DFT results

At the DFT-HSE06 level, a Si vacancy with added 2 H near the interface of SiO2 on the polar faces of 4H-SiC (in the 4H-SiC, 0.7 Å away from interface 1 with SiO₂, Si face (0001)) (remark: one site in one model; a broken-symmetry spin state) shows a spin-only total magnetic moment of the supercell, charge state 0 of 0.00 Bohr magnetons and a maximum on-site spin moment from Hirshfeld partitioning, on C, charge state 0 of -0.58 Bohr magnetons.
According to optB88-vdW on rev-vdW-DF2 geometries, an ordered monolayer of the amine C8H19N (R-NH2 → RNH2*, R = octyl) on unmodified TiC (100) surface (coverage 4.29 molecules nm⁻², 2 per surface cell) (remark: this kind of calculation missed its lab check; such changes were mostly too negative; noisy by about 0.05 eV) has a work function shift ΔΦ on coating of -2.14 eV.